Calculated properties

[hybrid DFT (HSE06)] N2 Sr1 Ti1, slab model of the (100) surface, about 10 Å thick, with germanium in place of the outermost titanium: computed band gap E_g = 1.77 eV
[hybrid DFT (HSE06)] monoclinic Al2 In1 Sb3 (space group C2), (100) facet, 6.7 Å thick: computed band gap E_g = 0.67 eV
[PBEsol+SOC] NpFe2Si2 (space group I4/mmm): computed band gap E_g = 0.00 eV
[optB86b-vdW] rhombohedral Al1 In1 Te3 (space group R3m), atomically thin sheet, 1 layer thick: computed band gap E_g = 0.00 eV
[hybrid DFT (HSE06)] tetragonal Ag2 Ba1 Ga1 Sn1 (space group P4/nmm), (100) facet, 7.1 Å thick: computed band gap E_g = 0.00 eV
[hybrid DFT (HSE06)] LaTa2Fe3 (space group P4/mmm), (110) surface, 4.3 Å film: computed band gap E_g = 0.00 eV
[optPBE-vdW] Ba1 In3 Mg1, slab model of the (100) surface, about 7 Å thick, with aluminum in place of the outermost indium: computed band gap E_g = 0.00 eV
[r2SCAN+D3(BJ)-ATM] tetragonal Al2 B1 Ga1 N4 (space group I4̄), (100) facet, 6.3 Å thick (remark: doubtful: a missing or small moment may come from starting with too little spin, or none): computed band gap E_g = 0.00 eV
[HSE12s] tetragonal Al5 Mg1 Sc4 (space group P4/mmm), (110) facet, 4.5 Å thick: computed band gap E_g = 0.00 eV
[PBEsol+SOC] tetragonal Co4 Ni1 (space group I4/m), (110) facet, 3.9 Å thick: computed band gap E_g = 0.00 eV
[sX-LDA] ZrPtSSe3 (space group Cm), sheet, 2 layers: computed band gap E_g = 0.58 eV
[hybrid DFT (HSE06)] monoclinic Hf1 Se3 Tl2 (space group P2₁/m), (010) facet, 7.9 Å thick: computed band gap E_g = 2.66 eV
[HISS] W2RuNi2Si4 (space group P3m1): computed band gap E_g = 0.00 eV
[DFT-PBEsol] orthorhombic Nb5 Pd1 Ru6 (space group Immm), (001) facet, 19.1 Å thick: computed band gap E_g = 0.00 eV
[DFT (r2SCAN)] trigonal H2 S1 Se1 Y2 (space group P3̄m1): computed band gap E_g = 2.42 eV
[r2SCAN+D3(BJ)] Ta2Pt3S2Se8 (space group C2/m), sheet, 1 layer: computed band gap E_g = 0.00 eV